At the PBEsol+SOC level, Ni3Sb (space group Pm-3m, cubic) shows an average DOS within approximately ±0.2 eV of the Fermi level of 0.898 states/eV per atom. According to hybrid DFT (HSE06), AuTi6As2 (space group P-62m, hexagonal) has an average DOS within approximately ±0.2 eV of the Fermi level of 0.466 states/eV per atom.